Computed values

crystal & case & theory & remark & length of the Ni–N bond that is cleaved in the reaction [Å] & Mayer bond order for the nickel–nitrogen bond that undergoes cleavage in the reaction & length of the B–H bond that is cleaved in the reaction [Å] & Mayer bond order for the boron–hydrogen bond that undergoes cleavage in the reaction & d(Ni–H) for the bond formed by the reaction [Å] & Ni–H Mayer BO (bond made in the reaction) \\
\hline
transition state of the gas-phase ligand exchange Ni(Me-amd)2 + BH3 → NiH(Me-amd) + BH2N(C(CH3)(NCH3))(CH3) & singlet path, step 2 of 2; Me-amd: N,N'-dimethylacetamidinate & ωB97X-D3(BJ) & spin-contaminated & 1.92 & 0.50 & 2.30 & 0.13 & 1.48 & 0.86 \\